Computed values

- ScPt2Zn [Fm-3m]: mBEEF formation enthalpy -0.98 eV per atom